First-principles data

Q: What does EAM (force field) give for FeCu4Al5(0 1 0) (C2/m) (4.0 Å thin film)?
A: The E_surf is 1.2 J/m2.

Task: estimate the DFT-PBE result for TiPd2Zn(1 1 0) (P4/mmm) (9.1 Å thin film) (remark: doubtful).
Answer: N(E) within ~0.2 eV of EF 0.843 states/eV per atom

Q: What does hybrid DFT (HSE06) give for sulfur at the bromine position (S_Br) in RbSn2AsBr2 (P-6m2) (1-in-8 replacement) (remark: doubtful)?
A: The calculated largest eigenvalue gap in the neighborhood of the Fermi level is 0.323 eV, the total spin magnetic moment of the cell is 0.500 Bohr magnetons and the largest atomic spin magnetic moment is 0.044 Bohr magnetons.

Task: estimate the DFT (LDA) result for PtNiAl3(11-20) (P3m1) (6.2 Å thin film) (remark: doubtful: it includes the strain energy of another functional's geometry).
Answer: E_surf 1.8 J/m2

Task: estimate the MACE-MPA-0 (machine-learned potential) result for P substituting for C (site 1 of 3) in Ta4C3 (R3m) (1 in 12).
Answer: substitution energy 1.5 eV

Q: What does HSE06@PBE give for PbSnS2(10-10) (R-3m) (8.3 Å thin film)?
A: The calculated minimum vertical band gap is 0.915 eV.

Task: estimate the TPSS result for Ba4Al2TaNbO12 (I4/mmm) (remark: doubtful: it includes the strain energy of another functional's geometry).
Answer: ΔHf -3.0 eV atom⁻¹

Q: What does DFT-PBEsol give for Cu3AgI4 (P-43m)?
A: The mean atomic volume is 28 Å3/atom.

Task: estimate the DFT-PBEsol result for the (11-20) surface of AlGaN2 (P3m1) (7.9 Å film).
Answer: calculated E_gap 2.1 eV

Task: estimate the LDA+U result for molybdenum diselenide (MoSe2) (P6_3/mmc) (with -3% equibiaxial strain applied parallel to (0001)).
Answer: calculated largest eigenvalue gap in the neighborhood of the Fermi level 0.776 eV and calculated ε(lowest unoccupied) − ε(highest occupied) 0.776 eV
Experimentally, unstrained MoSe2 (P63/mmc) has a band gap of 1.1 eV (indirect).

Q: What does RPBE give for FeNiB2 (Amm2)?
A: The net spin moment is 0.3 Bohr magnetons per atom.

Task: estimate the DFT-PBEsol result for cadmium at the magnesium position (Cd_Mg) in MgNiH2 (P4/mmm) (+1% biaxial strain in the (001) plane (indexed on the ordered cell), 1 in 8).
Answer: unit cell dimension a 3.285 Å, lattice parameter c 3.185 Å, mean distance between the dopant and its 8 nearest neighbours 2.499 Å and ΔV/V (per-atom volumes) 1.961 %

Q: What does DFT (LDA) give for a 2D sheet of Sn2GeSe6 (R-3) (N = 3 layers)?
A: The calculated minimum vertical band gap is 0.437 eV.

Task: estimate the DFT (r2SCAN) result for neutral zinc on the lithium site (Zn_Li) in LiZn3 (P6_3/mmc) (cell size N_atoms = 24).
Answer: mean radial shift ⟨Δr⟩ of the defect's first neighbours (negative if inward) 0.015 Å and largest host-atom relaxation distance 0.036 Å

Q: What does DFT-PBEsol give for Be3Zn3Se3TeS2 (P31m)?
A: The density ρ is 4.653 g/cm^3, the average nearest-neighbor distance is 2.240 Å, the unit cell dimension a is 6.556 Å, the lattice parameter c is 6.250 Å, the average distance d_avg from Te to the 4 nearest atoms is 2.516 Å and the average distance d_avg from S to the 4 nearest atoms is 2.246 Å.

Task: estimate the DFT-PBEsol result for YScInN3(1 0 0) (C2/m) (14.7 Å thin film).
Answer: E_surf 2.3 J/m2